r2SCAN+rVV10 predicts that one H2 molecule in a-Ta2O5 (saddle-point configuration at one amorphous cell's Ta8O8 ring bottleneck, nearest atom 1.5 Å from the center in the gas-free matrix, minimum penetrant–matrix distance H–O 1.86 Å) (remark: a learned potential made the glass; bonds of the glass change; a lower path may be missing; the top is approximate, as no saddle converged) has an atoms-in-molecules (AIM) net molecular charge of 0.04 e, an intramolecular bond length of 0.768 Å, a maximum displacement d_max of any glass atom of 1.30 Å and a strain energy E_strain of the host glass of 0.76 eV.
optB88-vdW//rev-vdW-DF2 gives SiH3F on the silicon-terminated PtSi(011) surface, Miller index referred to axes b < a < c (remark: the same calculation in rev-vdW-DF2 missed its lab check on binding energies) a harmonic ΔG_ads at 200 °C, 10 Pa of 0.73 eV, a harmonic ΔG_ads at 300 °C, 10 Pa of 0.93 eV and a harmonic ΔG_ads at 400 °C, 10 Pa of 1.13 eV.
rev-vdW-DF2//r2SCAN+rVV10 predicts that tBuCOOH adsorbed on dried amorphous SiO2, with strained, exposed Si and 1.4 free OH per nm² (coverage 0.69 per nm², reacted: split into C5H9O2 (on Si) and H (on O), 1 O-H bond opened) (remark: the same calculation in r2SCAN+rVV10 missed its lab check; one small patch, and a learned potential made the glass; the surface is metastable, as it has a lower form; other products may be lower) has a reaction energy for chemisorption from the gas, with reaction at the surface (negative = exothermic) of -2.70 eV.
r2SCAN + Boltzmann transport with a constant mean free path predicts that tetragonal La2MgCu2 in No. 127 (crystal structure from r2SCAN) (remark: not checked against measurements) has a transverse ordinary magnetoresistance Δρ/ρ_0 (three-axis mean, B × mean free path = 100 T·nm) of 2.9 %, a transverse ordinary magnetoresistance Δρ/ρ_0 (three-axis mean, B × mean free path = 1000 T·nm) of 72 %, a longitudinal Lorentz-force magnetoresistance Δρ/ρ_0 (three-axis mean, B × mean free path = 100 T nm) of 1.4 % and a longitudinal Lorentz-force magnetoresistance Δρ/ρ_0 (three-axis mean, B × mean free path = 1000 T nm) of 27 %.
r2SCAN-D4/SMD//B3LYP-D4 gives the aqueous oxidation of the Si-H bond of Si(SiH3)(PH2)(OH)-H (a cluster model of silicon with phosphorus) by peracetic acid (3 further explicit waters, etchant at 1 mol/L, multistep oxidation) (remark: this method missed its lab check; the change with temperature is unreliable) a log10 of the Eyring rate constant per bond (s⁻¹) at 80 °C and 1 M etchant of 2.0.
ωB97M-V//ωB97X-D3(BJ) gives the gas-phase dissociation SnCl2(CO)⁻ (in loosely held pieces) → SnCl(CO) + Cl⁻ (remark: not checked against measurements) a ΔE_diss(0 K) of 1.88 eV.
r²SCAN predicts that an N vacancy near the interface of SiO2 on Si3N4 (1.1 Å into the amorphous Si3N4 from interface 2, at a site bonded to 3 Si, Fermi level at the VBM of amorphous Si3N4, against N2 molecules) (remark: one site in one model; the defect moves or rebonds away from this site; not checked against measurements) has a defect formation energy E_f for q = +1 of 1.64 eV, a defect formation energy E_f for q = 0 of 3.26 eV and a defect formation energy E_f for q = -1 of 5.40 eV.
PW6B95-D3(BJ)//ωB97X-D3(BJ) predicts that the pre-reaction complex of the gas-phase addition MoO2I2 + N2H4 → MoO(NH2NH)(OH)I2 (2S+1 = 1) (remark: not checked against measurements) has an enthalpy minus the summed enthalpies of the isolated reactants, all at 298 K of -72.7 kJ mol⁻¹.
PBEsol ΔSCF on r2SCAN+rVV10 geometries gives a Cl atom (in Cl4MoO; bonded to Mo; one of 3 alike) of reacted MoOCl4 (split into Cl3MoO (on O) and Cl (on Hf)) on a-HfO2 functionalized with OH at 6.7 groups/nm² (0.84 nm⁻² coverage) (remark: not checked against measurements; one small patch, and a learned potential made the glass; other products may be lower; less sure, as electrons probably drifted into a level that the hole pulls down) a Cl 2p3/2 binding energy shift relative to Cl bonded to Mo in gas-phase MoOCl4 of -2.82 eV.
rev-vdW-DF2//r2SCAN+rVV10 gives the reaction SiH2Cl2 → SiH2Cl* + Cl* (dissociative adsorption) on bare Mo(110) (1.12 nm² cell) (remark: r2SCAN+rVV10 missed its lab check on barriers; a lower path may exist) a ΔE‡ (from the adsorbed state) of 0.01 eV, an energy of the transition state above the separated reactants of -2.56 eV and an activation energy for the back reaction of 0.95 eV.
harmonic transition-state theory on RPBE//rev-vdW-DF2 gives the reaction SiI3CH2CHCH2* → CH2CHCH2* + SiI3* on Co/Si-terminated CoSi(100) (remark: a lower path, on which other bonds change too, may exist) a log10 of the rate constant of the forward reaction in s⁻¹ at 200 °C of 3.2, a log10 of the rate constant of the forward reaction in s⁻¹ at 300 °C of 5.1, a log10 of the rate constant of the forward reaction in s⁻¹ at 400 °C of 6.4, a log₁₀(k_−1/s⁻¹), reverse step, per site with θ = 1 for each reacting adsorbate, T = 300 °C of -6.2 and a log10 of the reactive sticking coefficient at 300 °C of -10.6.
LC-ωPBE-D3(BJ)/SMD//B3LYP-D4 with no outer waters and a literature proton hydration energy predicts that the reaction [CoF(H2O)5]²⁺ ⇌ [CoF(OH)(H2O)4]⁺ + H⁺ in aqueous solution (remark: the same calculation in ωB97M-V/SMD missed its lab check; the method's mean absolute error on like measurements is 4.1 log units) has an acid ionization constant (pK_a) at 25 °C of -1.9.
LAK on r2SCAN geometries predicts that a Zn atom (with a share of the trapped electrons; neighbours O at 1.95, 2.00 and 2.14 Å; nearest metal Zn at 2.48 Å; 3.54 Å from the defect) at interstitial H (charge -1; as a hydroxyl; nearest metals Zn at 2.3 Å, In at 2.4 Å, Zn at 2.4 Å, Zn at 2.5 Å and Zn at 2.8 Å) in amorphous InGaZnO4 (remark: such values missed their lab check; a learned potential made the glass; it may ionize in a larger cell; metals trap two of the electrons, and in HSE06 such forms are almost never as stable as charge +1; includes a lasting rearrangement of the glass) has a ⁶⁷Zn quadrupolar coupling constant C_Q of 20.1 MHz and an EFG tensor asymmetry of 0.68.
rev-vdW-DF2 with spin-orbit coupling predicts that a 5-layer stack of WS2 in AbA BcB AbA BaB AbA stacking (sites lettered from the bottom, anions in capitals) (remark: not checked against measurements) has a zone-center VBM energy with the top-side vacuum level set to zero of -5.337 eV, a layer 1 character of the valence-band maximum (bottom layer = 1) of 9 %, a layer 2 character of the valence-band maximum (bottom layer = 1) of 38 %, a layer 3 character of the valence-band maximum (bottom layer = 1) of 34 %, a layer 4 character of the valence-band maximum (bottom layer = 1) of 16 % and a layer 5 character of the valence-band maximum (bottom layer = 1) of 3 %.
r²SCAN predicts that the Mo/Ti/Mo structure with (110)-oriented bcc Mo on both sides of 4 monolayers of (0001)-oriented hcp Ti (listed bottom to top, 15:14:15 surface-cell match, strain ≤ 0.9%, close-packed rows parallel) (remark: an idealized interface) has an interlayer distance between Ti and the upper Mo of 2.28 Å and a closest Ti–Mo contact distance between the Ti and the overlying Mo of 2.65 Å.
RPBE//r2SCAN+rVV10 gives the ligand transfer F* + BCl3 → Cl* + BFCl2, which hands Cl to a top Zr atom (originally bonded to 6 F; already with 2 Cl in place of as many F) on β-ZrF4 (100) surface (surface area of 1.54 nm² per cell) (remark: r2SCAN+rVV10 missed its lab check on barriers) a barrier height measured from the adsorbed state of 0.90 eV, a ΔE_TS (relative to the separated reactants) of 1.41 eV and a backward barrier from an intermediate of -0.10 eV.
r2SCAN+rVV10 predicts that the etch step (*Si)3SiCl + MeOH(g) → (*Si)3Si(OCH3) + HCl(g) (MeOH replacing Cl) on Cl-terminated Si(111) (one Cl per surface Si atom) (simulation cell of 1.15 nm²) (remark: its k-points omit Γ, so the gap may be too wide) has a HOMO level of the slab before the etch step (E_vac = 0) of -6.03 eV, an E_LUMO (slab, before reaction, vs. vacuum) of -4.71 eV and a highest occupied eigenvalue of the reacted slab, referenced to the vacuum level, with no gas-phase products present of -5.75 eV.
r2SCAN+rVV10 gives a single W atom on unsupported monolayer hexagonal BN with a six-atom ring hole passivated by 6 H, one per rim atom (remark: not checked against measurements; the top is a crossing of two electronic states; a trap on the path costs more to leave; assumes that the spin changes freely) a trans-sheet penetration energy barrier measured from the as-landed position of 0.28 eV.
optB88-vdW//rev-vdW-DF2 predicts that the reaction C2H2* → 2 CH* on Al-terminated θ-CuAl2(001) (remark: not checked against measurements) has a reaction energy E_rxn, non-interacting separate adsorbates of -0.92 eV.
ωB97M-V//ωB97X-D3(BJ) gives the gas-phase dissociative electron attachment e⁻ + TaO(OMe) → TaO⁻ + OCH3 (remark: not checked against measurements; spin-contaminated) a 0 K thermochemical threshold energy of 3.75 eV.
GGA-PBEsol gives a single Co adatom on Ru(0001) under 3% of biaxial compression (remark: the same calculation in r2SCAN+rVV10 missed its lab check on metal adatoms) an adsorption energy relative to the free atom (negative = bound) of -4.635 eV.
HSE06-D3(BJ)//r2SCAN+rVV10 gives the reaction O-H* + HfCp(NMe2)3 → O-Hf(C5H5)(NMe2)2* + HNMe2 (first ligand exchange) on hydroxylated monoclinic ZrO2(001), with 7.5 bridging OH per nm² (in-plane supercell area of 1.07 nm²) (remark: r2SCAN+rVV10 missed its lab check on barriers; crowded by its periodic images; includes a rearrangement after desorption) an overall energy barrier including desorption (largest rise from any state to a subsequent one) of 0.31 eV.
HSE06//r2SCAN+rVV10 gives 4H-SiC(0001), with one H on each top Si atom (remark: a thin slab's edges, which may be those of its other face) a valence band edge position vs. vacuum of -6.50 eV and a conduction band minimum relative to the vacuum level of -3.08 eV.
GGA-PBEsol gives Ti at the Σ5(001) twist GB in fcc Rh (number of solute atoms per unit GB area = 1.38 nm⁻²) (remark: the same calculation in r2SCAN missed its lab check) a minimum segregation energy over all sites, relative to the most stable bulk Rh site (negative if bound) of -0.16 eV.